First-principles data

| crystal | space group | system | functional | remark | bulk modulus [GPa] | experiment |
|---|---|---|---|---|---|---|
| Cd2STe | P3m1 | - | DFT (PBEsol) | - | 49 | - |
| trigonal InGaN2 | P3m1 | - | DFT-LDA | - | 158 | - |
| monoclinic Cd3Al2SnO8 | Cm | - | MACE-MPA-0 (machine-learned potential) | - | 141 | - |
| NiAgCu | P3m1 | - | EAM (force field) | - | 117 | - |
| rhombohedral FeNi2TeO6 | R3 | - | MACE-MPA-0 (machine-learned potential) | - | 183 | - |
| trigonal TaSi4C5 | P3m1 | - | PET-OMat-S (machine-learned potential) | - | 201 | - |
| trigonal ZnHgSeTe | P3m1 | - | DFT (r2SCAN) | - | 47 | - |
| GaAs | - | - | bond-order (force field) | - | 75 | bulk modulus 74.8 GPa (zincblende) |
| orthorhombic MgCd2HgTe4 | Amm2 | - | DFT (PBE) | - | 35 | - |
| hexagonal InGaSe2 | P6_3mc | - | PET-OMat-S+D3(BJ) (machine-learned potential) | - | 30 | - |
| cubic PtS2 | Pa-3 | - | r2SCAN+D3(BJ) | - | 153 | - |
| orthorhombic ScTaO4 | Cmmm | - | MACE-MPA-0+D3(BJ) (machine-learned potential) | - | 198 | - |
| Al4PAs2Sb | P3m1 | on the lattice of Ga4PAs2Sb | MACE-MPA-0+D3(BJ) (machine-learned potential) | - | 80 | - |
| trigonal K2Pb2PSb | P3m1 | - | DFT (PBE) | - | 19 | - |
| tetragonal Hf2AgCd | P4mm | - | DFT (PBEsol) | - | 117 | - |
| rhombohedral InAg7O4 | R-3m | - | MACE-MPA-0 (machine-learned potential) | doubtful: it relaxed to a cell whose proportions differ from the given one's by over 8% | 37 | - |
| monoclinic Y4SbO4Cl | C2/m | - | SevenNet-l3i5 (machine-learned potential) | - | 71 | - |
| tetragonal FeCoPt2 | I-4m2 | - | EAM (force field) | - | 230 | - |
| LaTiAl2O6 | P4/mmm | - | MACE-MPA-0 (machine-learned potential) | - | 192 | - |
| Na3N | P63/mmc | - | DFT (PBEsol) | doubtful: the cell is unstable against strain in DFT | 34 | - |
| Au | - | - | MACE-MPA-0 (machine-learned potential) | - | 135 | bulk modulus 167 GPa |
| LaPtBi | F-43m | on the lattice of DyPtBi | DFT (PBEsol) | - | 133 | - |
| cubic Ir3Ga | Pm-3m | - | AM05 | - | 310 | - |
| monoclinic InGaAl2As2Sb2 | C2 | - | SevenNet-l3i5 (machine-learned potential) | - | 53 | - |
| cubic CsPbCl3 | Pm-3m | fixed CsHgCl3 cell | PET-OMat-S (machine-learned potential) | - | 47 | unstrained CsPbCl3 (cubic perovskite, Pm-3m): bulk modulus 20.5 GPa (323 K, adiabatic, from single-crystal constants, pulse ultrasonic elastic constants) |
| InGa2AlO6 | Cm | - | SevenNet-l3i5 (machine-learned potential) | - | 145 | - |
| trigonal In2GaP2As | P3m1 | - | MACE-MPA-0 (machine-learned potential) | - | 63 | - |
| TiN | - | - | DFT (PBE) | - | 279 | bulk modulus 277 GPa |
| ZrGe3Si2N8 | Pm | - | MACE-MPA-0 (machine-learned potential) | - | 154 | - |
| cubic TiPtSi | F-43m | - | PET-OMat-S (machine-learned potential) | - | 163 | - |
| cubic TiNbRu4 | F-43m | - | MACE-MPA-0 (machine-learned potential) | - | 230 | - |
| ThIrIn | P-62m | - | MACE-MPA-0 (machine-learned potential) | - | 123 | - |